DFT results

DFT (PBEsol) gives ilmenite NaSbO3 (R-3) (+1% biaxial strain in the (0001) plane) a strain perpendicular to the (0001) plane of -0.598 %.
DFT (r2SCAN) gives Ta₅V₂C₆Si (R3m) (+3% biaxial strain parallel to (0001)) a strain perpendicular to the (0001) plane of -2.384 %.
DFT (PBEsol) predicts that 10H-SiC (P3m1) (+3.6% biaxial strain in the (0001) plane) has a strain perpendicular to the (0001) plane of -0.711 %.
DFT (PBE) predicts that Li₂TaOsO₆ (R3) (-1.2% biaxial strain parallel to (0001)) has a strain perpendicular to the (0001) plane of 0.965 %.
PBE+D3(BJ) predicts that Nb₄S₃Se₅ (P3m1) (-3% biaxial strain parallel to (0001)) has a strain perpendicular to the (0001) plane of 1.129 %.
DFT (LDA) gives Ti₅Al₂C₃ (R3̄m) (+1% biaxial strain parallel to (0001)) a strain perpendicular to the (0001) plane of -0.489 %.
DFT (PBE) gives Tl₃ClBr₂ (P6̄m2) (-1.2% biaxial strain parallel to (0001)) a strain perpendicular to the (0001) plane of 1.077 %.
DFT (LDA) predicts that Pb₄Sn₃Se₇ (R3̄m) (+1% biaxial strain parallel to (0001)) has a strain perpendicular to the (0001) plane of -1.108 %.